Simulation summary

Q: What does r2SCAN+rVV10 give for a perovskite cell of 4 SrTiO₃ units with 3 of its strontium atoms replaced by barium (lowest arrangement found, (001) film clamped to the lattice of SrMoO3, space group Pm) (remark: not checked against measurements; for one orientation of the dopants)?
A: The E(strained) − E(stress-free) is 0.9 meV per formula unit, the average in-plane stress (tensile positive) is -0.6 GPa and the epitaxial strain (biaxial, positive if tensile) is -0.43 %.

Q: What does transition-state theory on rev-vdW-DF2//r2SCAN+rVV10 give for the reaction HfCp(NMe2)3 → C11H22HfN3* + H* (by C-H scission; HfCp(NMe2)3 = (cyclopentadienyl)tris(dimethylamido)hafnium) at a full inhibitor layer of pivalic acid (bound by tBuCOOH → C5H9O2* + ½ H2; 3.8 per nm²) on Ru(0001) (clean surface) (1.57 nm² cell, gas at 10 Pa) (remark: not checked against measurements; a product has no bond to the surface, and might desorb; with estimated vibrations)?
A: The log10 of the backward rate constant (s⁻¹) at 250 °C is -0.7.